DFT results

Q: What does rSCAN give for Ca8BiSb3O2 (Amm2) (remark: doubtful: it includes the strain energy of another functional's geometry)?
A: The energy of mixing from Ca4Sb2O and Ca4Bi2O in the I4/mmm structure is 0.612 meV/atom.